Simulation summary

Compound & Space group & System & Theory & Remark & Result \\
\hline
β-Ga$_{2}$O$_{3}$ & - & manganese atom occupying a gallium lattice site, Ga octahedral site, q=+1, 3 unpaired spins, no phonon scattering by free carriers, 1E20 cm-3, average over directions & PBEsol (partly with r²SCAN force constants) + T-matrix and Boltzmann transport & the same calculation in r2SCAN missed its lab check on dopants that give free carriers; the defect's scattering is probably a little low; leaves out scattering by the defect's spin or reorientation; probably a little high, from the phonon mesh & suppression of the phonon thermal conductivity at 300 K 4.8 %; added lattice thermal resistivity Δ(1/κ$_{L}$) at 300 K 3.0 m K/kW \\
proton dissociation step [In(C$_{2}$H$_{3}$N$_{3}$)$_{2}$(H$_{2}$O)$_{4}$]^3+ <=> [In(C$_{2}$H$_{3}$N$_{3}$)$_{2}$(OH)(H$_{2}$O)$_{3}$]^2+ + H^+ in water & - & ligand, in any protonation state: 1,2,4-triazole & PBE0-D3(BJ)/SMD//B3LYP-D4 with 12 explicit outer waters & the same calculation in ωB97M-V/SMD missed its lab check; the method's mean absolute error on like measurements is 2.2 log units & pKa value at 25 °C 3.4 \\
the reaction AlH3* → AlH2* + H* on Al-terminated D023-ZrAl3(110) & - & - & RPBE//rev-vdW-DF2 & this method puts whole depositions too far uphill & ΔE of reaction with adsorbates at infinite separation 0.17 eV \\
(001)Si/SiO$_{2}$ structure & - & regular Si-Si bond with added H (charge +1; 0.1 Å into the Si from the interface; nearest its centre are Si at 1.7 Å, Si at 2.0 Å and O at 2.1 Å) in a stack & PBEsol on HSE06 geometries & atoms' shifts narrowly missed their lab check; one small model of the interface; the passivant doesn't stay bonded at the defect; the named bond stays whole, and another breaks & initial-state Si 2p XPS shift produced by the defect at a single atomic site 5.8 Å from its center 0.34 eV \\
monoclinic HfO2 & P21/c & C on O's site next to a vacancy of O, on the O site with 4 Hf neighbours at a mean 2.20 Å and the O site with 3 Hf neighbours at a mean 2.08 Å, net spin 1 μB at charge -1 and 0 μB at charge -2, in a metastable form at charge -2 & r²SCAN & the host also self-traps holes; such values missed their lab check & emission FWHM at 0 K for hole capture in charge state -2 0.46 eV \\
amorphous In-Ga-Zn oxide (In:Ga:Zn = 1:1:4) & - & O atom (bonded to 1 In, 1 Ga and 1 Zn at 1.84 to 2.11 Å), defect-free, quenched sample 6 & r²SCAN & such values missed their lab check; a learned potential made the glass & oxygen-17 quadrupolar coupling C_Q 4.02 MHz; asymmetry parameter η of the electric field gradient tensor 0.31 \\
theta-Al2O3 & C2/m & Hf on Al's site next to interstitial H, charge -1, spin 1/2, on the Al site with 6 O at a mean 1.93 Å, about Cs symmetry, nucleus: O with 2 Al at 1.75 Å and 1 Hf at 2.16 Å, 2.16 Å from the atom with the most spin & HSE & - & site-projected net spin of p character (PAW sphere) 0.009 electrons \\
interstitial H near the HfO$_{2}$/GaN(0001) interface & - & z = 0.1 Å into the GaN from interface 2, GaN N face (000-1) against HfO$_{2}$, coordination 1 N (q = +1) and 3 Hf (q = -1) & r²SCAN & one site in one model; includes a wider rearrangement of the stack; not converged with the cell's size; the same calculation in HSE06 missed its lab check & E(+1/-1) − E$_{V}$, with E$_{V}$ of GaN 1.89 eV \\
aqueous conversion of [NbO(C2H4NO2)(C2H5NO2)(OH)2] (distorted octahedral, singlet, ligand bound by 1 amine N and 2 carboxyl O, protonated at amine N) to [NbO(C2H4NO2)2(OH)(H2O)] (pentagonal bipyramidal, singlet, ligand bound by 2 amine N and 2 carboxyl O) & - & balanced by liquid water; ligand, in any protonation state: glycinate & PBE0-D3(BJ)/SMD//B3LYP-D4 with no outer waters & not checked against measurements & standard ΔG at 25 °C 7.9 kJ mol⁻¹ \\
gallium nitride GaN & - & fluorine–vacancy complex (F$_{\mathrm{i}}$–V$_{\mathrm{Ga}}$), total magnetic moment 0 μB for q = -2 and 1 μB for q = -3 & HISS & a lower electronic state was found; one charge is never the lowest (negative U); from an extrapolated curve; such values missed their lab check & relaxation energy in charge state -3, from the equilibrium geometry of charge state -2 4.69 eV \\
reaction NiCl$_{2}$* + Al* → AlCl* + NiCl* on the Ni(111) surface & - & - & rev-vdW-DF2 & this method puts whole depositions too far uphill & ΔE of reaction with adsorbates at infinite separation -0.39 eV \\
Ru(0001)-(2×2) with 0.25 ML of O in hcp sites & - & Ti atom (in Br3Ti; bonded to 3 Br, and to O and 2 Ru of the surface) of reacted TiBr4 (split into Br3Ti (on O and Ru) and Br (on Ru)), surface concentration Γ = 0.99 nm⁻² & PBEsol ΔSCF on r²SCAN+rVV10 geometries & not checked against measurements; other products may be lower; less sure for a transition metal in a compound & XPS chemical shift of Ti 2p3/2 vs. Ti bonded to 4 Br in TiBr$_{4}$(g) (adsorbate-free surface work function added) -3.45 eV \\
non-crystalline In-Ga oxide of metal composition In:Ga = 1:5 & - & O atom (neighbours Ga at 1.85 Å (which has 4 O), Ga at 1.97 Å (5 O), In at 2.07 Å (4 O)), melt-quench model no. 7, without defects & HSE06 ΔSCF on r²SCAN geometries & not checked against measurements; a learned potential made the glass & oxygen 1s core-level binding energy minus its mean value in the film without defects 0.23 eV \\
InGaZnO$_{4}$ quenched into the amorphous state at 3 K ps⁻¹ & - & In atom (neighbours O at 2.08, 2.11, 2.11, 2.16, 2.23 and 2.35 Å; nearest metal In at 3.20 Å; 3.78 Å from the defect) at an O vacancy holding one H (charge 0; as H on metal; the missing O was bonded to 1 In and 2 Ga; nearest metals Ga at 1.8 Å, Ga at 2.2 Å, In at 2.4 Å, In at 3.2 Å and In at 3.7 Å) & HSE06 on r²SCAN geometries & a learned potential made the glass; it may ionize in a larger cell; this form is never the stable one in HSE06 & s-orbital spin population in the atom's PAW sphere 0.003 electrons; spin-up minus spin-down p occupancy of the atom's PAW sphere 0.001 electrons; spin-up minus spin-down d occupation in the atom's PAW sphere 0.000 electrons \\
Si(100)-2×1 slab with the dangling bond of every dimer atom saturated by one H & - & reaction Si-H* + SiH3Me → Si-SiH2Me* + H2 (ligand exchange on a hydrogen-ended surface), 1.18 nm² supercell & rev-vdW-DF2//r²SCAN+rVV10 & not checked against measurements; a lower path may exist & forward barrier from the adsorbed state 2.34 eV; ΔE‡ relative to separated reactants 2.08 eV; overall energy barrier including desorption (largest rise from any state to a subsequent one) 2.34 eV \\
fifth transition state in the aqueous cleavage of the Si-H bond of SiH(NH2)2-H (a cluster model of hydrogen-rich nitride or polysilazane) by water & - & 3 further explicit waters, in pure water, associative path; at this point: Si-H breaks & ωB97M-V/SMD//B3LYP-D4 & - & Si-H WBO (bond to leaving group) 0.20; IAO partial charge of the central Si 1.51 e; IAO partial charge of the leaving hydrogen atom -0.48 e \\